Calculated properties

crystal; symmetry; case; method; result; measured
IrMgBa4Li2O6F6; I4/mmm; -; r²SCAN+rVV10; enthalpy of formation -3.11 eV per atom; -
intermetallic MnCo4InAl2; I4/mmm; -; r2SCAN meta-GGA; "shear modulus 100 GPa; elastic modulus (E) 244 GPa"; -
Ga5C4 (gallium carbide); P63/mmc; -; r2SCAN meta-GGA; enthalpy of formation 0.53 eV per atom; -
NaNi4O8 (sodium nickel oxide); Cmcm; (001)-oriented surface; r2SCAN meta-GGA; ionization potential 3.96 eV; -
Na3MoF6 (sodium molybdenum fluoride); P21/c; -; r2SCAN meta-GGA; calculated energy band gap 3.11 eV; -
MnCrTh2S6; P21/c; -; r2SCAN meta-GGA; net spin moment 0.00 μ_B/atom; -
HfGaSbO6; Pna21; no spin; r²SCAN+rVV10; "density 8.02 g/cm3; cohesive energy (E_coh) 5.80 eV per atom"; -
VCoP2 (vanadium cobalt phosphide); P-3m1; -; r2SCAN meta-GGA; "density 5.50 g/cm3; energy relative to competing phases 58 meV atom⁻¹; cohesive energy (E_coh) 4.73 eV per atom; density of states at the Fermi energy 0.52 per eV per atom"; -
YCu2O4 (yttrium copper oxide); C2/c; -; r2SCAN meta-GGA; "density 6.13 g/cm3; energy relative to competing phases -47 meV atom⁻¹; cohesive energy (E_coh) 5.23 eV per atom"; -
Y7B3; Pmmm; -; r2SCAN meta-GGA; net spin moment 0.00 μ_B/atom; -
Gd2MgO4 (gadolinium magnesium oxide); Fd-3m; -; r2SCAN meta-GGA; "density 6.40 g/cm3; energy relative to competing phases 227 meV atom⁻¹; cohesive energy (E_coh) 6.30 eV per atom"; -
Sb2SiTe5; P2/m; -; r²SCAN+rVV10; net spin moment 0.00 μ_B/atom; -
Zn3RuO4 (zinc ruthenium oxide); I4/mmm; (211)-oriented surface; r2SCAN meta-GGA; specific surface energy 1.05 J m-2; -
Zr2CuGe2 (zirconium copper germanide); C2/m; -; r2SCAN meta-GGA; cell volume per atom 17.2 Å^3/atom; -
VN (vanadium nitride); I4/mmm; -; r2SCAN meta-GGA; "shear modulus 148.2 GPa; elastic modulus (E) 375 GPa"; "VN (NaCl type, Fm-3m): shear modulus 142 GPa; VN (cubic, Fm-3m): Young's modulus 380 GPa (298 K)"
Ti3W4B8 (titanium tungsten boride); P42mc; -; GGA-PBEsol; enthalpy of formation -0.78 eV per atom; -